Computed values

[HSE06 + SOC] tetragonal KTlCl4 [No. 88], valence-band holes (remark: The holes are so heavy that they may hop rather than move in bands, which the calculation assumes): Seebeck coefficient S at T = 900 K and doping concentration 1e+18 cm⁻³ = 848 μV/K, Seebeck coefficient S at T = 900 K and doping concentration 1e+19 cm⁻³ = 649 μV/K, Seebeck coefficient S at T = 900 K and doping concentration 1e+20 cm⁻³ = 451 μV/K, Seebeck coefficient S at T = 900 K and doping concentration 1e+21 cm⁻³ = 254 μV/K
[r2SCAN meta-GGA] trigonal Th2N2Se [No. 164] (remark: without LO-TO splitting): top zone-centre optical mode = 490 cm^-1
[r2SCAN meta-GGA] monoclinic Ca2RhSnO6 [No. 14]: rms vibrational amplitude of Ca in the a direction at 298 K = 0.080 Å, b-axis RMS displacement of Ca at 298 K = 0.075 Å, rms vibrational amplitude of calcium in the c direction at 298 K = 0.084 Å, rms vibrational amplitude of Rh in the a direction at 298 K = 0.052 Å, b-axis RMS displacement of Rh at 298 K = 0.050 Å, rms vibrational amplitude of rhodium in the c direction at 298 K = 0.051 Å
[r²SCAN+U] rutile nickel fluoride [No. 136], temp. 300 K: median phonon MFP for thermal transport = 24 nm, median vg of heat-carrying phonons = 3.0 km s⁻¹, thermal-conductivity-weighted median phonon lifetime = 7.2 ps
[r2SCAN meta-GGA] EuHCl [P4/nmm]: high-frequency edge of the phonon DOS = 1051 cm^-1, ωLO,max at Γ = 1051 cm^-1, average phonon wavenumber = 379 cm^-1, Debye characteristic temperature from the first moment of the phonon spectrum = 727 K, width of the widest forbidden frequency range between phonon bands = 604 cm^-1, zero-point energy correction = 70.5 meV per atom
[HSE06 + SOC] alpha-bismuth selenide, valence-band holes: highest power factor normalised by the relaxation time at 300 K with a Seebeck coefficient of magnitude no less than 100 microvolts per K = 17 ×10¹⁰ W/(m K² s)
[r2SCAN meta-GGA] orthorhombic Mn2CoSn [No. 44]: phonon free energy at 50 K = 29 meV per atom, phonon free energy at 100 K = 26 meV per atom, phonon free energy at 200 K = 7 meV per atom, phonon free energy at 298 K = -23 meV per atom, phonon free energy at 600 K = -158 meV per atom, phonon free energy at 1000 K = -396 meV per atom
[r2SCAN meta-GGA] tetragonal SnGe2Si [No. 122]: high-frequency edge of the phonon DOS = 392 cm^-1, average phonon wavenumber = 206 cm^-1, Debye characteristic temperature from the first moment of the phonon spectrum = 395 K, width of the widest forbidden frequency range between phonon bands = 114 cm^-1, zero-point energy correction = 38.3 meV per atom, constant-volume specific heat (Cv, 298 K) = 0.309 J/(g K)